First-principles data

r2SCAN meta-GGA predicts that FeNbTa (Ima2) has a states at the Fermi level per eV per atom of its element (Ta 5d) of 0.72, a states at the Fermi level per eV per atom of its element (Nb 4d) of 0.78 and a states at the Fermi level per eV per atom of its element (Fe 3d) of 0.58.
r2SCAN+rVV10 gives Y5SnSe4 (I4/m) a states at the Fermi level per eV per atom of its element (Y 4d) of 0.63, a states at the Fermi level per eV per atom of its element (Sn 5s) of 0.006, a states at the Fermi level per eV per atom of its element (Sn 5p) of 0.18 and a states at the Fermi level per eV per atom of its element (Se 4p) of 0.068.
r2SCAN meta-GGA predicts that Ba2O6SrTa (C2/m) has a states at the Fermi level per eV per atom of its element (Ba 5d) of 0.083, a states at the Fermi level per eV per atom of its element (Sr 4d) of 0.047, a states at the Fermi level per eV per atom of its element (Ta 5d) of 0.009 and a states at the Fermi level per eV per atom of its element (O 2p) of 1.00.
r2SCAN meta-GGA predicts that LuPt (Pnma) has a states at the Fermi level per eV per atom of its element (Lu 5d) of 0.65, a states at the Fermi level per eV per atom of its element (Lu 4f) of 0.002 and a states at the Fermi level per eV per atom of its element (Pt 5d) of 0.11.
r2SCAN meta-GGA predicts that FeGe2IrMg2 (Ibam) has a states at the Fermi level per eV per atom of its element (Fe 3d) of 0.34, a states at the Fermi level per eV per atom of its element (Ir 5d) of 0.28, a states at the Fermi level per eV per atom of its element (Ge 4s) of 0.016 and a states at the Fermi level per eV per atom of its element (Ge 4p) of 0.19.
r2SCAN meta-GGA gives Al2LaPd4Zn (R-3m) a states at the Fermi level per eV per atom of its element (La 5d) of 0.76, a states at the Fermi level per eV per atom of its element (La 4f) of 0.080, a states at the Fermi level per eV per atom of its element (Pd 4d) of 0.17, a states at the Fermi level per eV per atom of its element (Zn 3d) of 0.009 and a states at the Fermi level per eV per atom of its element (Al 3p) of 0.48.
r2SCAN meta-GGA gives Pd4GeSi (Pnma) a states at the Fermi level per eV per atom of its element (Pd 4d) of 0.12, a states at the Fermi level per eV per atom of its element (Ge 4s) of 0.059, a states at the Fermi level per eV per atom of its element (Ge 4p) of 0.27 and a states at the Fermi level per eV per atom of its element (Si 3p) of 0.25.
r2SCAN+rVV10 gives As3SnTe4Y8 (R-3m) a states at the Fermi level per eV per atom of its element (Te 5p) of 0.079.
r2SCAN meta-GGA gives Sr2MgRuO6 (R-3) a states at the Fermi level per eV per atom of its element (Sr 4d) of 0.063, a states at the Fermi level per eV per atom of its element (Ru 4d) of 1.37 and a states at the Fermi level per eV per atom of its element (O 2p) of 0.35.
r2SCAN meta-GGA predicts that Ag6F12Rh (R-3) has a states at the Fermi level per eV per atom of its element (Ag 4d) of 0.53, a states at the Fermi level per eV per atom of its element (Rh 4d) of 0.79 and a states at the Fermi level per eV per atom of its element (F 2p) of 0.14.
r2SCAN meta-GGA predicts that Ti3NbIn2 (P-3m1) has a states at the Fermi level per eV per atom of its element (Ti 3d) of 1.06, a states at the Fermi level per eV per atom of its element (Nb 4d) of 0.55, a states at the Fermi level per eV per atom of its element (In 5s) of 0.006 and a states at the Fermi level per eV per atom of its element (In 5p) of 0.12.
r2SCAN meta-GGA predicts that PtS2V (R-3m) has a states at the Fermi level per eV per atom of its element (Pt 5d) of 0.43, a states at the Fermi level per eV per atom of its element (V 3d) of 0.56 and a states at the Fermi level per eV per atom of its element (S 3p) of 0.079.
r2SCAN meta-GGA gives La6Co13Pb (I4/mcm) a states at the Fermi level per eV per atom of its element (La 5d) of 0.48, a states at the Fermi level per eV per atom of its element (La 4f) of 0.053, a states at the Fermi level per eV per atom of its element (Co 3d) of 0.59, a states at the Fermi level per eV per atom of its element (Pb 6s) of 0.013 and a states at the Fermi level per eV per atom of its element (Pb 6p) of 0.20.
r2SCAN meta-GGA predicts that InTi2W (P4/mmm) has a states at the Fermi level per eV per atom of its element (Ti 3d) of 0.79, a states at the Fermi level per eV per atom of its element (W 5d) of 0.43, a states at the Fermi level per eV per atom of its element (In 5s) of 0.008 and a states at the Fermi level per eV per atom of its element (In 5p) of 0.24.
r2SCAN meta-GGA predicts that As2BHf6 (P-62m) has a states at the Fermi level per eV per atom of its element (Hf 5d) of 0.32, a states at the Fermi level per eV per atom of its element (B 2p) of 0.029, a states at the Fermi level per eV per atom of its element (As 4s) of 0.002 and a states at the Fermi level per eV per atom of its element (As 4p) of 0.031.
r2SCAN meta-GGA gives AuGePr (P6_3mc) a states at the Fermi level per eV per atom of its element (Pr 5d) of 0.54, a states at the Fermi level per eV per atom of its element (Au 5d) of 0.038, a states at the Fermi level per eV per atom of its element (Ge 4s) of 0.007 and a states at the Fermi level per eV per atom of its element (Ge 4p) of 0.13.
r2SCAN meta-GGA gives Li3Pt2Si (I4_1/amd) a states at the Fermi level per eV per atom of its element (Pt 5d) of 0.19 and a states at the Fermi level per eV per atom of its element (Si 3p) of 0.43.
r2SCAN meta-GGA gives AgGa5La6 (Immm) a states at the Fermi level per eV per atom of its element (La 5d) of 1.03, a states at the Fermi level per eV per atom of its element (La 4f) of 0.10, a states at the Fermi level per eV per atom of its element (Ag 4d) of 0.14, a states at the Fermi level per eV per atom of its element (Ga 4s) of 0.032 and a states at the Fermi level per eV per atom of its element (Ga 4p) of 0.55.
r2SCAN meta-GGA gives Hf3Te (I-4) a states at the Fermi level per eV per atom of its element (Hf 5d) of 0.67, a states at the Fermi level per eV per atom of its element (Te 5s) of 0.015 and a states at the Fermi level per eV per atom of its element (Te 5p) of 0.063.
r2SCAN meta-GGA gives AsCa5In2 (I4/mcm) a states at the Fermi level per eV per atom of its element (Ca 3d) of 0.31, a states at the Fermi level per eV per atom of its element (In 5s) of 0.022, a states at the Fermi level per eV per atom of its element (In 5p) of 0.76, a states at the Fermi level per eV per atom of its element (As 4s) of 0.003 and a states at the Fermi level per eV per atom of its element (As 4p) of 0.22.
r2SCAN meta-GGA gives Au2Ga2Mg (P6_3/mmc) a states at the Fermi level per eV per atom of its element (Au 5d) of 0.088, a states at the Fermi level per eV per atom of its element (Ga 4s) of 0.088 and a states at the Fermi level per eV per atom of its element (Ga 4p) of 0.53.
r2SCAN meta-GGA predicts that NiRhSnY (F-43m) has a states at the Fermi level per eV per atom of its element (Y 4d) of 0.32, a states at the Fermi level per eV per atom of its element (Ni 3d) of 0.62, a states at the Fermi level per eV per atom of its element (Rh 4d) of 0.60, a states at the Fermi level per eV per atom of its element (Sn 5s) of 0.027 and a states at the Fermi level per eV per atom of its element (Sn 5p) of 0.32.
r2SCAN meta-GGA predicts that NiSn3Sr (Pmn2_1) has a states at the Fermi level per eV per atom of its element (Sr 4d) of 0.25, a states at the Fermi level per eV per atom of its element (Ni 3d) of 0.29, a states at the Fermi level per eV per atom of its element (Sn 5s) of 0.047 and a states at the Fermi level per eV per atom of its element (Sn 5p) of 0.33.
r2SCAN meta-GGA predicts that MnPt14Rh (Amm2) has a states at the Fermi level per eV per atom of its element (Mn 3d) of 0.26, a states at the Fermi level per eV per atom of its element (Rh 4d) of 1.86 and a states at the Fermi level per eV per atom of its element (Pt 5d) of 1.49.